DFT results

When Rh3Cd2Sb (P-3m1) is calculated with DFT-HSE06 (remark: without LO-TO splitting), the highest phonon wavenumber at q = 0 (without LO–TO splitting) is 200 1/cm.
When Au3InSb2 (#139) is calculated with PET-OMat-S (machine-learned potential) (remark: without LO-TO splitting), the highest phonon wavenumber at q = 0 (without LO–TO splitting) is 136 1/cm.
When ZrTiTa4Mo6 (C2/m) (at 2.5 GPa) is calculated with PET-OMat-S (machine-learned potential) (remark: without LO-TO splitting), the highest phonon wavenumber at q = 0 (without LO–TO splitting) is 249 1/cm.
When Ru2CuAl (Fm-3m) is calculated with PET-OMat-S (machine-learned potential) (remark: without LO-TO splitting), the highest phonon wavenumber at q = 0 (without LO–TO splitting) is 316 1/cm.
When Sc2FeCuCo4C2 (#139) (P = 4 GPa) is calculated with DFT-HSE06 (remark: without LO-TO splitting), the highest phonon wavenumber at q = 0 (without LO–TO splitting) is 758 1/cm.
We ran MACE-MPA-0 (machine-learned potential) on CoAgSn4 (#123) (remark: without LO-TO splitting) and found that its highest phonon wavenumber at q = 0 (without LO–TO splitting) is 163 1/cm.
When ScIrCu (#63) is calculated with DFT-PBEsol (remark: without LO-TO splitting), the highest phonon wavenumber at q = 0 (without LO–TO splitting) is 264 1/cm.
When Li2Pb2S3 (#12) is calculated with DFT-r2SCAN (remark: without LO-TO splitting), the highest phonon wavenumber at q = 0 (without LO–TO splitting) is 401 1/cm.
We ran MACE-MPA-0 (machine-learned potential) on Hf3IrAl3Si2 (#189) (remark: without LO-TO splitting) and found that its highest phonon wavenumber at q = 0 (without LO–TO splitting) is 355 1/cm.
When ordered NaAl0.5Ga0.5S2 (#82) is calculated with DFT-r2SCAN (remark: without LO-TO splitting), the highest phonon wavenumber at q = 0 (without LO–TO splitting) is 451 1/cm.
When GeSe2 (#141) is calculated with DFT-PBEsol (remark: without LO-TO splitting), the highest phonon wavenumber at q = 0 (without LO–TO splitting) is 161 1/cm.
When Ti2ZnGe3 (#38) ((100) biaxial strain, ε = -2%) is calculated with DFT-PBEsol (remark: without LO-TO splitting), the highest phonon wavenumber at q = 0 (without LO–TO splitting) is 319 1/cm.
We ran DFT-r2SCAN on Y8Si5C (#82) ((001) biaxial strain, ε = +2.4%) (remark: without LO-TO splitting) and found that its highest phonon wavenumber at q = 0 (without LO–TO splitting) is 340 1/cm.
We ran DFT-HSE06 on SrCdZn2Si2 (#164) (remark: without LO-TO splitting) and found that its highest phonon wavenumber at q = 0 (without LO–TO splitting) is 289 1/cm.
We ran DFT-PBEsol on ordered Sc0.5Ga0.125Al0.375N (#160) (remark: without LO-TO splitting) and found that its highest phonon wavenumber at q = 0 (without LO–TO splitting) is 736 1/cm.
When GeNb3C3Sn (#38) is calculated with DFT-HSE06 (remark: without LO-TO splitting), the highest phonon wavenumber at q = 0 (without LO–TO splitting) is 650 1/cm.